Calculated properties

crystal  space group  system  method  result
Cd(H₂PO₃)₂·H₂O(11̄0) surface  P1̄  terminated by H (out of HO) over H, O (out of HO) and O, from the bulk band edges  HSE06  EA 1.45 eV
ordered Mg₀.₂₅Hg₀.₇₅S  P4̄3m  antisite magnesium on the mercury sublattice (MgHg), growth conditions most conducive to defect formation  r²SCAN+rVV10 with HSE06 band edges  defect formation energy at the valence band maximum (q = +2) 0.20 eV; defect formation energy at the valence band maximum (q = 0) -0.01 eV